Simulation summary

We ran DFT-HSE06 on the neutral V$_{\mathrm{Zn}}$ defect in Sc$_4$Ir$_2$PdZn (R$\bar{3}$m) (32-site supercell, all Δμ = 0 relative to the elemental phases) (remark: doubtful: it includes the strain energy of another functional's geometry) and found that its formation energy is 0.53 eV.
We ran DFT-r2SCAN on Ba$_4$In$_2$Te$_3$Se$_5$ (P1) and found that its volume is 34.7 Å³/atom.